compound, space group, case, method, result
Cs3Rb3Cl2Br4, #5, -, vdW-DF2, ΔH_f -2.13 eV per atom
TaMo8, #139, +1.5% shear strain between [001] and [100], DFT-r2SCAN, lowest zone-center optical phonon frequency (negative if imaginary) 126.7 cm⁻¹
In6P2As3Sb, #25, -, HISS, calculated E_g (direct) 0.544 eV
Y5Sc3O4, #5, -, DFT-PBEsol, bulk elastic modulus 98 GPa
TiMoSi2, Pmn21, -, DFT-PBEsol, ΔH_f -0.60 eV per atom
Ba3Hf2O7, I4/mmm, -0.75% biaxial strain in the (100) plane, B3PW91, calculated E_g (direct) 5.548 eV
Ta10MoW, #12, +0.75% biaxial strain in the (001) plane, EAM (force field), cell volume per atom 17.7 A^3/atom
CaMgVI6, #149, -, HSE06+D3, maximum atom-resolved spin moment 2.676 Bohr magnetons